Calculated properties

Q: What does DFT-r2SCAN give for La$_2$PdAgAs$_2$O$_2$ (P$\bar{4}$m2)?
A: The average QTAIM atomic volume of La is 19.9 Å3, the average QTAIM atomic volume of Pd is 19.5 Å3, the average QTAIM atomic volume of Ag is 18.3 Å3, the average QTAIM atomic volume of As is 24.1 Å3 and the average QTAIM atomic volume of O is 13.6 Å3.

Q: What does r2SCAN+U give for MgNiFe4O8 (R3m, No. 160)?
A: The energy above hull (E$_{hull}$) is 32 meV per atom and the mass per unit volume is 4.84 g/cm^3.